DFT results

Ta2LiRbO6 in Amm2, -1% (001) biaxial strain; DFT (PBE); maximum first-shell bond length around lithium: 1.937 angstrom; out-of-plane strain ε_⊥ for the (001) orientation: 0.832 %
LiNbO3 in P21/c, -2.25% uniaxial strain along [100]; DFT (PBEsol); maximum first-shell bond length around lithium: 2.230 angstrom; mean strain normal to the load axis: 0.522 %